DFT results

Compound	Space group	System	Theory	Remark	Result
rhombohedral LaAlO3	-	V_O–N_O center, charge +3, atom: N with 1 O at 1.64 Å, 2 Al at 1.87 to 2.21 Å and 4 La at 2.61 to 3.00 Å, part of the defect	HSE06 ΔSCF on r²SCAN geometries	such values missed their lab check	N 1s XPS chemical shift vs. N on the O site (q = -1) 3.99 eV
(0001)-oriented α-Al2O3 with its surface hydroxylated to 15.3 bridging OH per nm²	-	N atom (in a molecule with no bond to the surface; bonded to 2 C and Hf; one of 4 alike) of intact adsorbed Hf(NEt2)4, at a coverage of 0.73/nm²	PBEsol ΔSCF on r²SCAN+rVV10 geometries	not checked against measurements	ΔBE(N 1s) relative to N bonded to 2 C and Hf in Hf(NEt2)4(g) -0.68 eV
amorphous InGaZnO4 with 6.9 OH per nm²	-	N atom (in C6H18N3Ta; bonded to 2 C and Ta; N-C 1.46 Å, N-Ta 1.94 Å) of the adsorbed product of the step O-H* + O-Ta(NMe2)4* → (O)2Ta(NMe2)3* + HNMe2 (earlier: Ta(NMe2)5 binds at O-H and loses NMe2 as HNMe2), coverage 0.86 per nm²	PBEsol ΔSCF on r²SCAN+rVV10 geometries	not checked against measurements; one small patch, and a learned potential made the glass; the surface is metastable, as it has a lower form; the product may have lower forms	nitrogen 1s core-level binding-energy shift relative to N bonded to 2 C and Ta in gaseous Ta[N(CH3)2]5, mean of 5 atoms of this kind 0.93 eV
hydroxylated monoclinic ZrO2(-111), with 4.5 bridging OH per nm²	-	N atom (in C4H12N2Zr; bonded to 2 C and Zr, and to Zr of the surface) of the adsorbed product of the step O-H* + O-Zr(NMe2)3* → (O)2Zr(NMe2)2* + HNMe2 (earlier: Zr(NMe2)4 binds at O-H and loses NMe2 as HNMe2), coverage 0.75 per nm²	PBEsol ΔSCF on r²SCAN+rVV10 geometries	not checked against measurements; the product may have lower forms	N 1s binding energy shift with respect to N bound to 2 C and one Zr in gas-phase TDMAZr -0.30 eV
AlN(10-10) with coadsorbed NH2 and H, one on each first-layer Al and N atom, respectively	-	N atom (in C6H18N3Sn; bonded to 2 C and Sn; one of 2 alike) of the adsorbed product of the step N-H* + Sn(NMe2)4 → N-Sn(NMe2)3* + HNMe2, at a coverage of 1.08/nm²	HSE06 ΔSCF on r²SCAN+rVV10 geometries	not checked against measurements; the product may have lower forms	N 1s core-level shift (CLS) referenced to N with 2 C and one Sn as bonded neighbors in the isolated Sn(NMe2)4 molecule -2.10 eV
bare β-Si3N4(10-10)	-	N atom (bonded to 2 H and C, and to Si of the surface) of intact adsorbed aniline, coverage 0.76 per nm²	HSE06 ΔSCF on r²SCAN+rVV10 geometries	not checked against measurements; at best metastable, as a reacted form is lower; a bond of the surface opens	N 1s XPS chemical shift vs. N bonded to 2 H and C in gas-phase aniline (C6H5NH2) 3.42 eV
pseudomorphic Al0.25Ga0.75N on GaN(0001)	-	N atom (bonded to 1 Al at 1.90 Å and 3 Ga at 1.95 to 2.00 Å; 3.1 Å from the defect's centre; 1.6 Å into the Al0.25Ga0.75N from the interface at the N face (000-1) of GaN) at an N vacancy (charge 0; spin moment 1 μB; 1.6 Å into the Al0.25Ga0.75N from the interface at the N face (000-1) of GaN) in a stack	PBEsol ΔSCF on HSE06 geometries	atoms' shifts narrowly missed their lab check; one small model of the interface; the alloy is an ordered stand-in; the mean of any spin-split line; includes this model's interface dipole	shift in the nitrogen 1s core-electron binding energy from its mean inside the pristine GaN -0.14 eV
pristine W(110)	-	N atom (bonded to 2 C and Hf) of intact adsorbed Hf(NEtMe)4, at a coverage of 0.67/nm²	RPBE ΔSCF on r²SCAN+rVV10 geometries	not checked against measurements; the hole is probably overscreened in this small cell; a charge-transfer final state, so the main line may lie higher	core-level N 1s binding-energy shift (relative to N bonded to 2 C and Hf in gaseous Hf(NEtMe)4, after adding the adsorbate-free surface's work function) 0.09 eV
SiO2 on Si3N4	-	N atom (bonded to 1 H at 1.01 Å and 2 Si at 1.70 Å; 3.1 Å from the defect's centre; 4.2 Å into the amorphous Si3N4 from the interface) at a Si dangling bond (backed by three N) with added Br (charge 0; 2.6 Å into the amorphous Si3N4 from the interface) in a stack	PBEsol ΔSCF on HSE06 geometries	atoms' shifts narrowly missed their lab check; one small model of the interface	ΔE_B(N 1s) referenced to the average line position inside the a-Si3N4 layer without the defect 0.07 eV; N 1s core-level shift in the initial-state approximation, relative to the average for atoms inside the amorphous Si3N4 in the absence of the defect -0.39 eV; total minus initial-state N 1s BE shift, both measured from the mean line inside the amorphous Si3N4 with the defect absent 0.46 eV
Si3N4/Al0.25Ga0.75N structure with polar interfaces	-	N atom (bonded to 3 Si at 1.66 to 1.76 Å; 5.3 Å from the defect's centre; 5.4 Å into the amorphous Si3N4 from the interface at the metal face (0001) of Al0.25Ga0.75N) at an N vacancy (charge -1; 3.7 Å into the amorphous Si3N4 from the interface at the N face (000-1) of Al0.25Ga0.75N) in a stack	r²SCAN ΔSCF on HSE06 geometries	atoms' shifts narrowly missed their lab check; one small model of the interface; includes this model's interface dipole	shift in the nitrogen 1s core-electron binding energy from its mean inside the pristine Al0.25Ga0.75N 0.35 eV
silanol-terminated SiO2 (α-cristobalite, (101) face) with 4.9 single ≡Si–OH sites per nm²	-	N atom (in a molecule with no bond to the surface; bonded to 2 H and N; accepting an H bond from O, donating an H bond to O) of intact adsorbed Me2NNH2, at a coverage of 0.61/nm²	HSE06 ΔSCF on r²SCAN+rVV10 geometries	not checked against measurements	core-level N 1s binding-energy shift (relative to N bonded to 2 H and N in gaseous Me2NNH2) 0.86 eV
bare InP(110) surface	-	N atom (bonded to 2 C and Si, and to In of the surface) of intact adsorbed SiMe2(NMe2)2, at a coverage of 0.68/nm²	r²SCAN ΔSCF on r²SCAN+rVV10 geometries	not checked against measurements	N 1s photoemission peak shift on the binding-energy scale, taking N coordinated to 2 C and one Si in vapor-phase SiMe2(NMe2)2 as zero 0.41 eV; N 1s XPS binding energy shift due to initial-state effects, relative to N attached to 2 C and Si in bis(dimethylamino)dimethylsilane (BDMADMS) vapor 2.37 eV; final-state contribution to the N 1s binding-energy shift relative to N bonded to 2 C and Si in gas-phase SiMe2(NMe2)2 -1.96 eV
pristine Ru(0001)	-	N atom (bonded to 2 C and Zr, and to Ru of the surface; one of 2 alike) of intact adsorbed ZrCp(NMe2)3, at a coverage of 0.99/nm²	r²SCAN ΔSCF on r²SCAN+rVV10 geometries	not checked against measurements; partly dissociated, with a bond stretched by over 18%	core-level N 1s binding-energy shift (relative to N bonded to 2 C and Zr in gaseous ZrCp(NMe2)3, a mean over 3 such atoms, after adding the adsorbate-free surface's work function) 0.87 eV; initial-state part of the N 1s shift (relative to N bonded to 2 C and Zr in gaseous ZrCp(NMe2)3, a mean over 3 such atoms, after adding the adsorbate-free surface's work function) 3.01 eV; final-state (screening) part of the N 1s shift (relative to N bonded to 2 C and Zr in gaseous ZrCp(NMe2)3, a mean over 3 such atoms, after adding the adsorbate-free surface's work function) -2.14 eV
zinc blende GaP	#216	O_P–N_P center, charge -1, atom: N with 4 Ga at 2.01 to 2.08 Å, part of the defect	HSE06 ΔSCF on r²SCAN geometries	such values missed their lab check; one k-point can split like atoms by about 0.3 eV	N 1s XPS chemical shift vs. N on the P site (q = 0) -0.57 eV